formula  symmetry  case  method  mean NN distance [Å]  film thickness (nucleus to nucleus) [Å]  minimum nearest-neighbour distance [Å]
PbFCl-type YOCl(100) slab  -  film thickness 3.9 Å  r²SCAN  2.390  2.909  2.163
tetragonal Al5CoTaTi3(110) slab  P4mm  film thickness 4.0 Å  r²SCAN  2.640  2.177  2.415
orthorhombic Al6Cu5Ni(010) slab  Cmmm  film thickness 12.3 Å  r²SCAN  2.516  10.70  2.460
hexagonal Ru5Ta(10-10) slab  P-62m  film thickness 8.2 Å  r²SCAN  2.586  6.725  2.515
Cs2SnCl4Br2  I4/mmm  (100) surface, 3.8 Å film  HSE  2.729  3.438  2.461
cubic CdPo(110) slab  F-43m  film thickness 7.1 Å  r²SCAN  2.882  5.176  2.874
monoclinic Zr2Sc2O7(110) slab  C2/m  film thickness 10.6 Å  HSE  1.989  9.760  1.951
orthorhombic NiNbTa(100) slab  Fddd  film thickness 5.0 Å  r²SCAN  2.510  3.820  2.460